Calculated properties

Gd2SeI2 (R-3m) was studied in r²SCAN+rVV10 (remark: without scattering by electrons or spins; metallic, and in good metals electrons carry most of the heat; the lattice part leaves out scattering by electrons, so may be too high), where its phononic thermal conductivity κph parallel to the crystallographic a axis at 300 K from the BTE at the r2SCAN level equals 5.02 W/m-K, its lattice thermal cond. κ_latt ∥ b (T = 300 K, r2SCAN, Boltzmann eq.) equals 5.02 W/m-K, its lattice thermal conductivity κL in the c direction at 300 K from the phonon BTE with the r2SCAN functional equals 1.03 W/m-K, its average lattice thermal conductivity κL at 300 K without isotope scattering (Boltzmann transport equation, r2SCAN) equals 3.71 W/m-K and its κL along the highest-κ direction at 300 K (r2SCAN, BTE) equals 5.02 W/m-K. Within DFT (r2SCAN), Ag2InGaTe4 (I-4) is found to have a phononic thermal conductivity κph parallel to the crystallographic a axis at 300 K from the BTE at the r2SCAN level of 1.71 W/m-K, a lattice thermal cond. κ_latt ∥ b (T = 300 K, r2SCAN, Boltzmann eq.) of 1.71 W/m-K, a lattice thermal conductivity κL in the c direction at 300 K from the phonon BTE with the r2SCAN functional of 1.67 W/m-K, a mean free path above which phonons carry half of the heat at 300 K (Boltzmann transport, r²SCAN) of 111.1 nm, an average lattice thermal conductivity κL at 300 K without isotope scattering (Boltzmann transport equation, r2SCAN) of 1.70 W/m-K and a proportion of heat-carrying phonon scattering due to four-phonon interactions in an r2SCAN BTE calculation at 300 K of 24.8 %. InSnO3 (indium tin oxide) (P-31m) was studied in DFT (r2SCAN), where its phononic thermal conductivity κph parallel to the crystallographic a axis at 300 K from the BTE at the r2SCAN level equals 24.79 W/m-K, its lattice thermal cond. κ_latt ∥ b (T = 300 K, r2SCAN, Boltzmann eq.) equals 24.79 W/m-K, its lattice thermal conductivity κL in the c direction at 300 K from the phonon BTE with the r2SCAN functional equals 9.95 W/m-K, its mean free path above which phonons carry half of the heat at 300 K (Boltzmann transport, r²SCAN) equals 244.4 nm, its average lattice thermal conductivity κL at 300 K without isotope scattering (Boltzmann transport equation, r2SCAN) equals 20.07 W/m-K and its proportion of heat-carrying phonon scattering due to four-phonon interactions in an r2SCAN BTE calculation at 300 K equals 5.0 %. Within DFT (r2SCAN), BaSiTeO6 (P312) is found to have a phononic thermal conductivity κph parallel to the crystallographic a axis at 300 K from the BTE at the r2SCAN level of 10.54 W/m-K, a lattice thermal cond. κ_latt ∥ b (T = 300 K, r2SCAN, Boltzmann eq.) of 10.54 W/m-K, a lattice thermal conductivity κL in the c direction at 300 K from the phonon BTE with the r2SCAN functional of 4.97 W/m-K, a mean free path above which phonons carry half of the heat at 300 K (Boltzmann transport, r²SCAN) of 27.9 nm, an average lattice thermal conductivity κL at 300 K without isotope scattering (Boltzmann transport equation, r2SCAN) of 8.79 W/m-K and a proportion of heat-carrying phonon scattering due to four-phonon interactions in an r2SCAN BTE calculation at 300 K of 5.5 %. AgZn3InS5 (silver zinc indium sulfide) (P1) was studied in DFT (r2SCAN), where its phononic thermal conductivity κph parallel to the crystallographic a axis at 300 K from the BTE at the r2SCAN level equals 4.23 W/m-K, its lattice thermal cond. κ_latt ∥ b (T = 300 K, r2SCAN, Boltzmann eq.) equals 3.68 W/m-K, its lattice thermal conductivity κL in the c direction at 300 K from the phonon BTE with the r2SCAN functional equals 3.55 W/m-K, its mean free path above which phonons carry half of the heat at 300 K (Boltzmann transport, r²SCAN) equals 189.5 nm, its average lattice thermal conductivity κL at 300 K without isotope scattering (Boltzmann transport equation, r2SCAN) equals 3.85 W/m-K and its proportion of heat-carrying phonon scattering due to four-phonon interactions in an r2SCAN BTE calculation at 300 K equals 21.4 %. AgTe2 (silver telluride) (Pa-3) was studied in DFT (r2SCAN) (remark: without scattering by electrons; metallic, and in good metals electrons carry most of the heat; the lattice part leaves out scattering by electrons, so may be too high), where its phononic thermal conductivity κph parallel to the crystallographic a axis at 300 K from the BTE at the r2SCAN level equals 0.72 W/m-K, its lattice thermal cond. κ_latt ∥ b (T = 300 K, r2SCAN, Boltzmann eq.) equals 0.72 W/m-K, its lattice thermal conductivity κL in the c direction at 300 K from the phonon BTE with the r2SCAN functional equals 0.72 W/m-K, its average lattice thermal conductivity κL at 300 K without isotope scattering (Boltzmann transport equation, r2SCAN) equals 0.72 W/m-K and its κL along the highest-κ direction at 300 K (r2SCAN, BTE) equals 0.72 W/m-K. Within DFT (r2SCAN), Cu2InAlTe4 (copper indium aluminum telluride) (I-4) is found to have a phononic thermal conductivity κph parallel to the crystallographic a axis at 300 K from the BTE at the r2SCAN level of 7.63 W/m-K, a lattice thermal cond. κ_latt ∥ b (T = 300 K, r2SCAN, Boltzmann eq.) of 7.63 W/m-K, a lattice thermal conductivity κL in the c direction at 300 K from the phonon BTE with the r2SCAN functional of 7.12 W/m-K, a mean free path above which phonons carry half of the heat at 300 K (Boltzmann transport, r²SCAN) of 156.2 nm, an average lattice thermal conductivity κL at 300 K without isotope scattering (Boltzmann transport equation, r2SCAN) of 7.57 W/m-K and a proportion of heat-carrying phonon scattering due to four-phonon interactions in an r2SCAN BTE calculation at 300 K of 15.2 %. Sc2TeS2 (Immm) was studied in r²SCAN+rVV10, where its phononic thermal conductivity κph parallel to the crystallographic a axis at 300 K from the BTE at the r2SCAN level equals 6.89 W/m-K, its lattice thermal cond. κ_latt ∥ b (T = 300 K, r2SCAN, Boltzmann eq.) equals 8.27 W/m-K, its lattice thermal conductivity κL in the c direction at 300 K from the phonon BTE with the r2SCAN functional equals 5.33 W/m-K, its mean free path above which phonons carry half of the heat at 300 K (Boltzmann transport, r²SCAN) equals 25.1 nm, its average lattice thermal conductivity κL at 300 K without isotope scattering (Boltzmann transport equation, r2SCAN) equals 6.93 W/m-K and its proportion of heat-carrying phonon scattering due to four-phonon interactions in an r2SCAN BTE calculation at 300 K equals 15.9 %. Within r²SCAN+rVV10, CuZn2InSe4 (I-42m) is found to have a phononic thermal conductivity κph parallel to the crystallographic a axis at 300 K from the BTE at the r2SCAN level of 8.79 W/m-K, a lattice thermal cond. κ_latt ∥ b (T = 300 K, r2SCAN, Boltzmann eq.) of 8.79 W/m-K, a lattice thermal conductivity κL in the c direction at 300 K from the phonon BTE with the r2SCAN functional of 8.77 W/m-K, a mean free path above which phonons carry half of the heat at 300 K (Boltzmann transport, r²SCAN) of 134.0 nm, an average lattice thermal conductivity κL at 300 K without isotope scattering (Boltzmann transport equation, r2SCAN) of 8.90 W/m-K and a r2SCAN+rVV10 four-phonon scattering fraction for heat-carrying modes at 300 K of 15.2 %. Sr3Lu4O9 (strontium lutetium oxide) (R3) was studied in DFT (r2SCAN), where its phononic thermal conductivity κph parallel to the crystallographic a axis at 300 K from the BTE at the r2SCAN level equals 3.53 W/m-K, its lattice thermal cond. κ_latt ∥ b (T = 300 K, r2SCAN, Boltzmann eq.) equals 3.53 W/m-K, its lattice thermal conductivity κL in the c direction at 300 K from the phonon BTE with the r2SCAN functional equals 4.26 W/m-K, its mean free path above which phonons carry half of the heat at 300 K (Boltzmann transport, r²SCAN) equals 60.6 nm, its average lattice thermal conductivity κL at 300 K without isotope scattering (Boltzmann transport equation, r2SCAN) equals 3.77 W/m-K and its proportion of heat-carrying phonon scattering due to four-phonon interactions in an r2SCAN BTE calculation at 300 K equals 10.2 %. Within r²SCAN+rVV10, Cd2HgSe2S (Cmc21) is found to have a phononic thermal conductivity κph parallel to the crystallographic a axis at 300 K from the BTE at the r2SCAN level of 0.95 W/m-K, a lattice thermal cond. κ_latt ∥ b (T = 300 K, r2SCAN, Boltzmann eq.) of 0.80 W/m-K, a lattice thermal conductivity κL in the c direction at 300 K from the phonon BTE with the r2SCAN functional of 1.08 W/m-K, a mean free path above which phonons carry half of the heat at 300 K (Boltzmann transport, r²SCAN) of 12.8 nm, an average lattice thermal conductivity κL at 300 K without isotope scattering (Boltzmann transport equation, r2SCAN) of 0.95 W/m-K and a proportion of heat-carrying phonon scattering due to four-phonon interactions in an r2SCAN BTE calculation at 300 K of 38.6 %. Within DFT (r2SCAN), AgBS2 (I-42d) is found to have a phononic thermal conductivity κph parallel to the crystallographic a axis at 300 K from the BTE at the r2SCAN level of 2.92 W/m-K, a lattice thermal cond. κ_latt ∥ b (T = 300 K, r2SCAN, Boltzmann eq.) of 2.92 W/m-K, a lattice thermal conductivity κL in the c direction at 300 K from the phonon BTE with the r2SCAN functional of 2.42 W/m-K, a mean free path above which phonons carry half of the heat at 300 K (Boltzmann transport, r²SCAN) of 7.8 nm, an average lattice thermal conductivity κL at 300 K without isotope scattering (Boltzmann transport equation, r2SCAN) of 2.80 W/m-K and a proportion of heat-carrying phonon scattering due to four-phonon interactions in an r2SCAN BTE calculation at 300 K of 24.5 %. zircon-type LuAsO4 was studied in DFT (r2SCAN), where its phononic thermal conductivity κph parallel to the crystallographic a axis at 300 K from the BTE at the r2SCAN level equals 9.74 W/m-K, its lattice thermal cond. κ_latt ∥ b (T = 300 K, r2SCAN, Boltzmann eq.) equals 9.74 W/m-K, its lattice thermal conductivity κL in the c direction at 300 K from the phonon BTE with the r2SCAN functional equals 12.46 W/m-K, its mean free path above which phonons carry half of the heat at 300 K (Boltzmann transport, r²SCAN) equals 50.7 nm, its average lattice thermal conductivity κL at 300 K without isotope scattering (Boltzmann transport equation, r2SCAN) equals 10.66 W/m-K and its proportion of heat-carrying phonon scattering due to four-phonon interactions in an r2SCAN BTE calculation at 300 K equals 4.5 %. Be2PN3 (Cmc21) was studied in DFT (r2SCAN), where its phononic thermal conductivity κph parallel to the crystallographic a axis at 300 K from the BTE at the r2SCAN level equals 96.47 W/m-K, its lattice thermal cond. κ_latt ∥ b (T = 300 K, r2SCAN, Boltzmann eq.) equals 109.97 W/m-K, its lattice thermal conductivity κL in the c direction at 300 K from the phonon BTE with the r2SCAN functional equals 137.24 W/m-K, its mean free path above which phonons carry half of the heat at 300 K (Boltzmann transport, r²SCAN) equals 134.8 nm, its average lattice thermal conductivity κL at 300 K without isotope scattering (Boltzmann transport equation, r2SCAN) equals 114.77 W/m-K and its proportion of heat-carrying phonon scattering due to four-phonon interactions in an r2SCAN BTE calculation at 300 K equals 2.8 %. KLiTe (P4/nmm) was studied in r²SCAN+rVV10, where its phononic thermal conductivity κph parallel to the crystallographic a axis at 300 K from the BTE at the r2SCAN level equals 3.39 W/m-K, its lattice thermal cond. κ_latt ∥ b (T = 300 K, r2SCAN, Boltzmann eq.) equals 3.39 W/m-K, its lattice thermal conductivity κL in the c direction at 300 K from the phonon BTE with the r2SCAN functional equals 1.73 W/m-K, its mean free path above which phonons carry half of the heat at 300 K (Boltzmann transport, r²SCAN) equals 20.0 nm, its average lattice thermal conductivity κL at 300 K without isotope scattering (Boltzmann transport equation, r2SCAN) equals 2.96 W/m-K and its proportion of heat-carrying phonon scattering due to four-phonon interactions in an r2SCAN BTE calculation at 300 K equals 17.0 %. SnAsS (P-1) was studied in r²SCAN+rVV10, where its phononic thermal conductivity κph parallel to the crystallographic a axis at 300 K from the BTE at the r2SCAN level equals 2.59 W/m-K, its lattice thermal cond. κ_latt ∥ b (T = 300 K, r2SCAN, Boltzmann eq.) equals 6.26 W/m-K, its lattice thermal conductivity κL in the c direction at 300 K from the phonon BTE with the r2SCAN functional equals 2.23 W/m-K, its mean free path above which phonons carry half of the heat at 300 K (Boltzmann transport, r²SCAN) equals 21.1 nm, its average lattice thermal conductivity κL at 300 K without isotope scattering (Boltzmann transport equation, r2SCAN) equals 3.37 W/m-K and its proportion of heat-carrying phonon scattering due to four-phonon interactions in an r2SCAN BTE calculation at 300 K equals 14.5 %.